First-principles data

Crystal	Space group	System	Method	Remark	Result	measured
Cd4SrO5	I4/m, tetragonal	-	SOGGA	doubtful: the gap is so narrow that the bands may be inverted	conduction-band effective mass 0.17 m_e	-
Al3Ga2PAs4	Imm2	-	GFN1-xTB (tight binding)	without LO-TO splitting	highest Γ-point phonon frequency 383 cm⁻¹	-
Sr4S3O	C2/m, monoclinic	-	TASK	-	computed band gap Eg 3.6 eV	-
magnetite (iron(II,III) oxide)	-	under uniaxial strain of -3% in the [001] direction	r2SCAN	-	D(E) averaged from about 0.4 eV below to about 0.4 eV above EF 0.473 states/eV per atom; spin polarization near the Fermi level -99.84 %; highest spin moment of any atom 3.950 Bohr magnetons; energy relative to the unstrained structure 3.978 meV atom⁻¹; σ_uniaxial (tensile > 0) -3.735 GPa	unstrained Fe3O4 (Fd-3m): ordered moment = 3.82 μB (single crystal, for Fe, 298 K, A (tetrahedral) site, 1.2% Ti, room temperature uncertain)
Ca4BiTeSBr	I-4m2	-	PBEsol	doubtful	static k value 21	-
SrMgAgBi	F-43m, cubic	-	HSE06	doubtful	computed lowest direct band-gap energy E_dir 0.575 eV	-
VNbW2C2	Pm	-	SevenNet-0 (machine-learned potential)	-	bulk modulus 221 GPa	-
SeO3	Pnna	-	PBEsol	doubtful: two programs disagree under PBEsol	lattice thermal conductivity at 300 K, averaged over x, y and z 14.24 W/(m·K); mean κ_lat of the monoisotopic crystal at T = 300 K 14.47 W/(m·K)	-
ZrHf2B6	P6/mmm, hexagonal	-	r2SCAN	-	D(E) averaged from about 0.2 eV below to about 0.2 eV above EF 0.091 states/eV per atom	-
LiYSSe	R3m, rhombohedral	-	evGW0@PBEsol	-	computed lowest direct band-gap energy E_dir 4.225 eV	-
PtTe5	P2/m, monoclinic	applied [010]–[100] shear of +3.38%	PET-OMat-S (machine-learned potential)	-	energy relative to the unstrained structure 2.917 meV atom⁻¹; τ 0.851 GPa	-
Au2SiSb	R3m, rhombohedral	lattice parameters set to Au2GaSb values	PBEsol	-	ab-plane electron-phonon resistivity at 300 K 29.21 μΩ·cm; phonon contribution to the c-axis resistivity at 300 K 33.41 μΩ·cm; electron-phonon interaction constant lambda 1.324; 300 K electron mean free path 3.334 nm	-